First-principles data

Ru4Ir5 [I4/mmm], neutral missing Ir atom (V_Ir) (next to 6 Ir and 6 Ru), 27-site supercell / r2SCAN / average outward movement of the atoms coordinating the defect site: 0.009 Å / largest host-atom relaxation distance: 0.033 Å
BaOsCoO6 [P312], (11-20) surface, 10.2 Å film / PBEsol / maximum local spin moment: 2.127 μ_B